Q: What does GGA-PBEsol give for the (11-20) surface of CuPt-type GaInP2 (8.0 Å slab)?
A: The VBM depth below vacuum is 5.31 eV.

Q: What does r2SCAN+D4 give for a neutral O vacancy (3-fold site) in H4CdZnO4 (space group P2/m) (30-atom cell)?
A: The computed largest energy gap near the Fermi level is 3.351 eV and the computed ε(lowest unoccupied) − ε(highest occupied) is 3.351 eV.

Task: estimate the GGA-PBEsol result for the (100) surface of GaIn2Sb2As (space group Imm2) (8.8 Å slab).
Answer: surface energy γ 0.44 J/m²

Task: estimate the PBE+D3(BJ) result for Au2SO4 (space group Fddd).
Answer: cell volume per atom 16.7 Å³/atom

Task: estimate the GGA-PBE result for CoFeB2 (space group Pmn21).
Answer: cell volume per atom 7.9 Å³/atom

Q: What does GGA-PBE give for the (110) surface of thortveitite-type In2Ge2O7 (space group C2/m) (5.3 Å slab)?
A: The VBM depth below vacuum is 7.40 eV.

Q: What does GGA-PBE give for Zn2SnO3 (space group Cm)?
A: The heat of formation is -1.23 eV per atom.

Q: What does r2SCAN meta-GGA give for a Bi substitutional on Cu in Co2CuS4 (space group I41/amd) (site fraction 1/4)?
A: The DOS near EF (about ±0.4 eV) is 0.301 states/eV per atom.

Q: What does GGA-PBEsol give for GaIn2AlTe2Se2 (space group C2)?
A: The heat of formation is -0.24 eV per atom.

Q: What does r2SCAN meta-GGA give for VCdAgO4 (space group Pnma) (remark: doubtful: it includes the strain energy of another functional's geometry)?
A: The heat of formation is -1.76 eV per atom.

Task: estimate the PBEsol+D3(BJ) result for the (110) surface of chalcopyrite GaAgSe2 (6.4 Å slab) (remark: doubtful: it includes the strain energy of another functional's geometry).
Answer: surface energy γ 0.57 J/m²

Q: What does GGA-PBEsol give for hcp Sc (space group P63/mmc)?
A: The ρλ along the c-axis is 5.024 10⁻¹⁶ Ω m².

Q: What does GGA-PBEsol give for neutral antisite Se on the Pb sublattice (site 3 of 3) in SnPbSe2 (space group P1) (supercell size: 24 atoms)?
A: The average outward relaxation of the first-neighbor shell around the defect is -0.044 angstrom and the maximum displacement of a host atom from its unrelaxed position is 0.235 angstrom.

In experiments on SiO2 (amorphous), the mean surface energy is 0.26 J/m² (siloxane (Si-O-Si) surface).
Q: What does GGA-PBEsol give for the (001) surface of alpha-cristobalite SiO2 (8.8 Å slab)?
A: The surface energy γ is 2.05 J/m².

Task: estimate the HSE03 result for a (11-20) film of AlBN2 (about 7 Å thick ({110} on the underlying cubic axes), with As for the outermost Al).
Answer: computed VBM–CBM gap 3.09 eV

Q: What does GGA-PBEsol give for a neutral C vacancy (site 2 of 2) in CSi3 (space group P3m1) (32-atom simulation cell, -0.5% equibiaxial strain parallel to (0001)) (remark: doubtful: a label or description may not fit the structure that was computed)?
A: The average outward relaxation of the first-neighbor shell around the defect is -0.259 angstrom.